Calculated properties

crystal; space group; theory; elastic constant C44 [GPa]; Poisson's ratio (Hill average); longitudinal speed of sound in a polycrystal [km/s]; transverse speed of sound in a polycrystal [km/s]; elastic Debye temperature [K]
Fe₄Ni₂InGa; #115; MACE-MPA-0 (machine-learned potential); 105.2; 0.372; 5.135; 2.314; 330.6
Co₂ZrSi₂; #139; PET-OMat-S (machine-learned potential); 103.3; 0.261; 6.862; 3.900; 541.3